| formula | symmetry | system | theory | remark | result |
|---|---|---|---|---|---|
| BaPdZn2 | R-3m, no. 166 | +3.6% (0001) biaxial strain | optB88-vdW | - | N(E) within ~0.2 eV of EF 0.535 states/eV per atom; ⟨vF⟩ 5.464 10⁵ m/s; E_strained − E_unstrained 23.59 meV atom⁻¹; average of the two in-plane principal stresses (tension taken as positive) 4.263 GPa |
| Cr2Ir | Fd-3m, no. 227 | - | r2SCAN | - | N(E) within ~0.2 eV of EF 0.645 states/eV per atom |
| SrCuSn2Si | I4mm, no. 107 | cell parameters taken from SrPtSn2Si | HSE12s | - | N(E) within ~0.2 eV of EF 0.213 states/eV per atom |
| NiAs-type scandium monotelluride | - | uniaxial [11-20] strain of +3% | TM | - | N(E) within ~0.2 eV of EF 0.786 states/eV per atom; uniaxial tensile stress (negative in compression) 1.978 GPa |
| WAl | Fd-3m, no. 227 | - | r2SCAN | - | N(E) within ~0.2 eV of EF 0.206 states/eV per atom; ⟨vF⟩ 4.895 10⁵ m/s; GH 64.23 GPa; VRH-averaged elastic modulus E 175.3 GPa; elastic stiffness coefficient c11 239.5 GPa; elastic stiffness coefficient c12 204.4 GPa |
| W2VSi2 | P4/mbm, no. 127 | - | vdW-DF-cx | - | N(E) within ~0.2 eV of EF 0.796 states/eV per atom |
| Nb2W3Ta4 | P-3m1, no. 164 | - | r2SCAN | - | N(E) within ~0.2 eV of EF 0.901 states/eV per atom |
| Ru2Al3 | I4/mmm | +1.12% shear strain between [100] and [001] | LDA | - | N(E) within ~0.2 eV of EF 0.284 states/eV per atom |
| TaFePtPd | I-4m2, no. 119 | - | r2SCAN | - | N(E) within ~0.2 eV of EF 0.690 states/eV per atom; ⟨vF⟩ 2.954 10⁵ m/s; near-EF spin polarization -55.38 %; largest on-site spin moment 2.606 μB |
| NbIrCu4 | F-43m | - | LDA | doubtful: the average over energy may be far from the value at the Fermi level itself, and can even change the other way | N(E) within ~0.2 eV of EF 0.223 states/eV per atom |
| ScTiP2 | R-3m, no. 166 | under 15 GPa pressure | PBEsol | - | N(E) within ~0.2 eV of EF 0.441 states/eV per atom; ⟨vF⟩ 4.941 10⁵ m/s |
| Ti3Ir2NiAl3 | P-62m, no. 189 | +4.5% (0001) biaxial strain | HSE06 | - | N(E) within ~0.2 eV of EF 0.181 states/eV per atom; E_strained − E_unstrained 64.87 meV atom⁻¹; average of the two in-plane principal stresses (tension taken as positive) 14.60 GPa |
| PtGeSTe | C2/m, no. 12 | - | HSE06 | - | N(E) within ~0.2 eV of EF 0.465 states/eV per atom |
| TaPtSi | P63mc | - | optB88-vdW | - | N(E) within ~0.2 eV of EF 0.657 states/eV per atom |
| Pt2NiGa | P4/mmm, no. 123 | shear strain of +6.75% between the [001] and [100] directions | HSE06 | doubtful: the cells may be in different spin or electronic states, so their differences needn't come from the stated change | N(E) within ~0.2 eV of EF 0.249 states/eV per atom; near-EF spin polarization -28.38 %; largest on-site spin moment 0.973 μB; E_strained − E_unstrained -7.018 meV atom⁻¹ |
| TaRuSi | Cmcm, no. 63 | cell parameters taken from TaCoSi | r2SCAN | - | N(E) within ~0.2 eV of EF 0.724 states/eV per atom; unscreened plasma energy averaged over polarisation directions 4.818 eV; orientationally averaged ρλ figure of merit 9.255 10⁻¹⁶ Ω m² |